Computed values

With DFT (r2SCAN), we obtain for the V-Fe compound V₁₀Fe (C2/m) a d ln M/d ln V of 11.8 and a bulk modulus under hydrostatic loading of 148 GPa.
With r2SCAN+rVV10, we obtain for the manganese vanadium selenide Mn₂VSe₃ (P2₁/m) a d ln M/d ln V of 0.23 and a bulk modulus under hydrostatic loading of 23.6 GPa.
Calculations on the Zr-Fe-Co compound Zr₃FeCo₈ (R3m) with DFT (r2SCAN) yield a d ln M/d ln V of 1.03 and a bulk modulus under hydrostatic loading of 172 GPa.
Calculations on the Hf-Co-Pd compound Hf₅Co₄Pd (P4/mmm) with DFT (r2SCAN) yield a d ln M/d ln V of 1.56 and a bulk modulus under hydrostatic loading of 152 GPa.
With DFT (r2SCAN), we obtain for the Co-Ni-Cu compound CoNi₆Cu₂ (P6̄m2) a d ln M/d ln V of 0.78 and a bulk modulus under hydrostatic loading of 200 GPa.
With DFT (r2SCAN), we obtain for the Co-Ni compound Co₃Ni (P6̄m2) a d ln M/d ln V of 0.40 and a bulk modulus under hydrostatic loading of 229 GPa.
With DFT (r2SCAN), we obtain for B19 TiPd (Pmma) a d ln M/d ln V of 0.88 and a bulk modulus under hydrostatic loading of 162 GPa.
With DFT (r2SCAN), we obtain for the Y-Ru-Ga compound Y₂Ru₃Ga₄ (Fmmm) a d ln M/d ln V of 1.64 and a bulk modulus under hydrostatic loading of 113 GPa.